Q: What does r2SCAN+rVV10 + harmonic transition-state theory on rescaled rev-vdW-DF2 geometries and vibrations give for F diffusion into the Al-terminated Al₃Ti(110) surface (F_ads → F_sub for the weakest-bound of 4 adatoms per cell (5.7 atoms nm⁻²), minimum-energy sites, subsurface site taken within the first 2.15 Å, coadsorbates staying on the surface) (remark: not checked against measurements; a lower route may have been missed)?
A: The log10 k (k in s⁻¹) at 200 °C is -19.5, the log10 k (k in s⁻¹) at 300 °C is -13.9 and the log10 k (k in s⁻¹) at 400 °C is -9.9.